1. Re interstitial in a-Ni₅₅W₄₅, relaxed from the largest voids, site-averaged: r²SCAN (remark: this method missed its lab check; a learned potential made the glass; other atoms move most in some hops; single hops understate the barrier to diffusion) lowest single-hop migration barrier 2.62 eV
2. Al [Fm-3m], dissolved Be: PBEsol on r2SCAN geometries (remark: the same calculation in r2SCAN missed its lab check on differences between solutes) activation energy for vacancy-mediated diffusion at equilibrium, referenced to the most stable site 1.23 eV
3. one CO₂ molecule on freestanding h-BN monolayer with a 13-atom hole formed by removing the three rings about one B, its 9 dangling-bond rim atoms each capped by one H: r2SCAN+rVV10 ΔZPE at the permeation transition state relative to the gas phase 0.013 eV
4. RuCl₃ on Al/Ru-terminated RuAl(110): rev-vdW-DF2 (remark: this method missed its lab check on binding energies; some starts fell apart, so it may be short-lived) ΔG_ads (harmonic approximation, 200 °C, 10 Pa) -3.49 eV, ΔG_ads (harmonic approximation, 300 °C, 10 Pa) -3.19 eV, ΔG_ads (harmonic approximation, 400 °C, 10 Pa) -2.90 eV